the gas-phase dissociative electron attachment e⁻ + Zr(NMe2)2(OH)2 → Zr(NMe2)(OH)2⁻ + NMe2 was studied in PBE0-D3(BJ)//ωB97X-D3(BJ) (remark: not checked against measurements), where its thermochemical threshold at 0 K equals 3.38 eV.
the reaction Rh(SiH3)(CO)2(g) + e⁻ → Rh(SiH3)(CO)(g) + CO⁺(g) + 2e⁻ was studied in B2GP-PLYP-D3(BJ)//ωB97X-D3(BJ) (remark: not checked against measurements), where its thermochemical threshold at 0 K equals 15.61 eV.
Within r2SCAN-D4//ωB97X-D3(BJ), the gas-phase dissociative ionization e⁻ + SbH2Ph → SbH2⁺ + Ph + 2 e⁻ (remark: not checked against measurements) is found to have a thermochemical threshold at 0 K of 11.43 eV.
Within B2GP-PLYP-D3(BJ)//ωB97X-D3(BJ), the gas-phase dissociative electron attachment e⁻ + NEtMe2 → CH2NMe2⁻ + CH3 (parent molecule: ethyldimethylamine) (remark: not checked against measurements) is found to have a thermochemical threshold at 0 K of 3.67 eV.
the gas-phase DEA reaction TaF3Cl2 + e⁻ → TaF2Cl2 + F⁻ was studied in ωB97M-V//ωB97X-D3(BJ) (remark: not checked against measurements), where its thermochemical threshold at 0 K equals 2.32 eV.
the reaction WCl4(OH)(g) + e⁻ → WCl4(g) + OH⁻(g) was studied in r2SCAN-D4//ωB97X-D3(BJ) (remark: not checked against measurements), where its thermochemical threshold at 0 K equals 1.99 eV.
the reaction Zr(SH)2(g) + e⁻ → Zr(SH)(g) + SH⁻(g) was studied in ωB97M-V//ωB97X-D3(BJ) (remark: not checked against measurements; a ground state's spin is unsure), where its thermochemical threshold at 0 K equals 1.83 eV.
Within r2SCAN-D4//ωB97X-D3(BJ), the gas-phase DEA reaction AlOF2 + e⁻ → AlF2 + O⁻ (remark: not checked against measurements) is found to have a thermochemical threshold at 0 K of 3.07 eV.
Within ωB97M-V//ωB97X-D3(BJ), the gas-phase dissociative ionization e⁻ + V(O)Me3 → VMe3⁺ (rearranged) + O + 2 e⁻ (remark: not checked against measurements; unsure, as CCSD(T) disagrees) is found to have a thermochemical threshold at 0 K of 12.77 eV.
Within PBE0-D3(BJ)//ωB97X-D3(BJ), the gas-phase dissociative ionization e⁻ + La(iPrCp)3 → La(iPrCp)2 + iPrCp⁺ (rearranged) + 2 e⁻ (remark: not checked against measurements) is found to have a thermochemical threshold at 0 K of 11.12 eV.
the gas-phase dissociative ionization e⁻ + AlH3(thf) → AlH2(thf)⁺ + H + 2 e⁻ (thf: tetrahydrofuran) was studied in ωB97M-V//ωB97X-D3(BJ) (remark: not checked against measurements), where its thermochemical threshold at 0 K equals 8.66 eV.
the Cl⁻ + Mg(SH)⁺ ion-pair channel of gas-phase MgCl(SH) under electron impact was studied in r2SCAN-D4//ωB97X-D3(BJ) (remark: not checked against measurements), where its thermochemical threshold at 0 K equals 8.51 eV.
Within r2SCAN-D4//ωB97X-D3(BJ), the gas-phase dissociative electron attachment e⁻ + Al(hfac) → Al⁻ + hfac (hfac: hexafluoroacetylacetonato) (remark: not checked against measurements) is found to have a thermochemical threshold at 0 K of 4.60 eV.
the gas-phase dissociative electron attachment e⁻ + SiCl4 → SiCl3 + Cl⁻ was studied in PBE0-D3(BJ)//ωB97X-D3(BJ) (remark: not checked against measurements), where its thermochemical threshold at 0 K equals 1.03 eV.
Within B2GP-PLYP-D3(BJ)//ωB97X-D3(BJ), the SiFCl + F⁺ + 2e⁻ channel in the electron ionization of gas-phase SiF2Cl (remark: not checked against measurements) is found to have a thermochemical threshold at 0 K of 21.97 eV.
Within B2GP-PLYP-D3(BJ)//ωB97X-D3(BJ), the reaction PO2F(g) + e⁻ → POF⁻(g) + O(g) (remark: not checked against measurements) is found to have a thermochemical threshold at 0 K of 3.90 eV.
Within B2GP-PLYP-D3(BJ)//ωB97X-D3(BJ), the gas-phase dissociative ionization e⁻ + W(OMe)2 → W(OMe) + OCH3⁺ (rearranged) + 2 e⁻ (remark: not checked against measurements; a ground state's spin is unsure) is found to have a thermochemical threshold at 0 K of 12.55 eV.
Within B2GP-PLYP-D3(BJ)//ωB97X-D3(BJ), the gas-phase dissociative electron attachment e⁻ + AlMe2(SiH3) → AlMe(SiH3) + CH3⁻ (remark: not checked against measurements) is found to have a thermochemical threshold at 0 K of 3.41 eV.
the gas-phase dissociative electron attachment e⁻ + RuCl(CO)3 → Ru(CO)3 + Cl⁻ was studied in B2GP-PLYP-D3(BJ)//ωB97X-D3(BJ) (remark: not checked against measurements), where its thermochemical threshold at 0 K equals -0.27 eV.
Within B2GP-PLYP-D3(BJ)//ωB97X-D3(BJ), the reaction MoClBr(g) + e⁻ → MoCl⁻(g) + Br(g) (remark: not checked against measurements; a ground state's spin is unsure) is found to have a thermochemical threshold at 0 K of 2.32 eV.
the gas-phase ion-pair formation e⁻ + GaMe2(CH2tBu) → GaMe2⁻ + CH2tBu⁺ (rearranged) + e⁻ was studied in ωB97M-V//ωB97X-D3(BJ) (remark: not checked against measurements), where its thermochemical threshold at 0 K equals 8.52 eV.
the gas-phase dissociative ionization e⁻ + BMe3(NMe3) → BMe3 + NMe3⁺ + 2 e⁻ was studied in B2GP-PLYP-D3(BJ)//ωB97X-D3(BJ) (remark: not checked against measurements), where its thermochemical threshold at 0 K equals 8.34 eV.
Within ωB97M-V//ωB97X-D3(BJ), the gas-phase dissociative ionization e⁻ + RhCp(C2H4)2 → RhCp(C2H4)⁺ + C2H4 + 2 e⁻ (remark: not checked against measurements) is found to have a thermochemical threshold at 0 K of 8.17 eV.
Within r2SCAN-D4//ωB97X-D3(BJ), electron-impact cracking of CFBr gas to CBr⁺ + F + 2e⁻ is found to have a thermochemical threshold at 0 K of 13.93 eV.
the gas-phase dissociative ionization e⁻ + Al(OEt) → Al⁺ + OEt + 2 e⁻ was studied in ωB97M-V//ωB97X-D3(BJ) (remark: not checked against measurements; a structure keeps a stray imaginary mode), where its thermochemical threshold at 0 K equals 10.70 eV.
Within r2SCAN-D4//ωB97X-D3(BJ), the gas-phase dissociative ionization e⁻ + SnMe(NH2) → SnMe + NH2⁺ + 2 e⁻ (remark: not checked against measurements) is found to have a thermochemical threshold at 0 K of 14.20 eV.
Within ωB97M-V//ωB97X-D3(BJ), the gas-phase dissociative ionization e⁻ + GeMe3(NSi2H6) → GeMe2(NSi2H6) + CH3⁺ + 2 e⁻ (remark: not checked against measurements) is found to have a thermochemical threshold at 0 K of 13.16 eV.
the gas-phase dissociative electron attachment e⁻ + SiF(OMe) → Si(OMe)⁻ + F was studied in r2SCAN-D4//ωB97X-D3(BJ) (remark: not checked against measurements), where its thermochemical threshold at 0 K equals 5.78 eV.
the gas-phase dissociative electron attachment e⁻ + Hacnac → acnac + H⁻ (parent molecule: 4-methylamino-3-penten-2-one, acnac: the neutral radical of the 4-methylamino-3-penten-2-onato ligand) was studied in CCSD(T)//ωB97X-D3(BJ) (remark: not checked against measurements), where its thermochemical threshold at 0 K equals 3.32 eV.
Within r2SCAN-D4//ωB97X-D3(BJ), the gas-phase dissociative ionization e⁻ + MoO2Cl2 → MoOCl2 + O⁺ + 2 e⁻ (remark: not checked against measurements) is found to have a thermochemical threshold at 0 K of 20.09 eV.
the gas-phase dissociative ionization e⁻ + ZnMe(NHMe) → Zn(NHMe) + CH3⁺ + 2 e⁻ was studied in CCSD(T)//ωB97X-D3(BJ) (remark: not checked against measurements), where its thermochemical threshold at 0 K equals 13.16 eV.
Within ωB97M-V//ωB97X-D3(BJ), the I⁻ + CClI2⁺ ion-pair channel of gas-phase CClI3 under electron impact (remark: not checked against measurements) is found to have a thermochemical threshold at 0 K of 6.26 eV.